{"compound": "BaO₆SnSrTi", "space_group": "F4̄3m", "method": "HSE03", "remark": "doubtful: it includes the strain energy of another functional's geometry", "energy of mixing from Ba2TiSnO6 and Sr2TiSnO6 in the Fm-3m structure [meV/atom]": 4.994}
{"compound": "Cd5HgTe6", "space_group": "P3m1", "system": "neutral Te-on-Cd antisite (site 2 of 5), 36-atom cell", "method": "LDA", "mean outward shift of the defect site's first shell of neighbours [Å]": 0.165, "largest shift of a host atom [Å]": 0.418}
{"compound": "Hg₅SeTe₄", "space_group": "Cm", "system": "(010) facet, t_film = 6.8 Å", "method": "PBE+D3(BJ)", "electron affinity [eV]": 3.81}
{"compound": "Pb3CdS4", "space_group": "R-3m", "method": "HSE", "calculated band gap [eV]": 1.07}
{"compound": "S₃SeW₂", "space_group": "Pm", "system": "two-dimensional crystal, number of layers: 1", "method": "HSE06@PBE", "calculated band gap [eV]": 2.36}
{"compound": "t-HfO₂", "system": "(100) facet, t_film = 7.2 Å", "method": "GGA-PBE", "surface energy [J/m²]": 0.97}
{"compound": "GeHgN₂", "space_group": "P3m1", "method": "GGA-PBEsol", "lattice constant a [Å]": 3.271, "lattice constant c [Å]": 5.924}
{"compound": "Mo3Sn", "system": "(0001) film, about 9 Å thick, with Si for the outermost Sn", "method": "GGA-PBEsol", "mean distance to the nearest neighbour [Å]": 2.638, "height between the outermost atoms [Å]": 6.829, "distance from a replaced site to the nearest atom of the rest of the film [Å]": 2.766}